{"formula": "Ba3Bi2(PO4)4", "sg": "C2/c, monoclinic", "case": "point defect Bi_Ba, on the 4e position, fractional coordinates 0, 0.05, 0.25", "xc": "r2SCAN with HSE06 band edges", "zero-phonon line energy E_ZPL for capture of a hole by the defect with charge 0 [eV]": 3.83, "relaxation energy for hole capture in charge state 0 [eV]": 1.54, "mean phonon energy ħω for hole capture at q = 0 [meV]": 46, "crossing-point barrier for nonradiative multiphonon hole capture by the center in charge state 0 [eV]": 0.85, "emission peak energy for radiative hole capture in charge state 0 [eV]": 2.29, "emission linewidth at 300 K for hole capture by the 0 charge state [eV]": 0.74}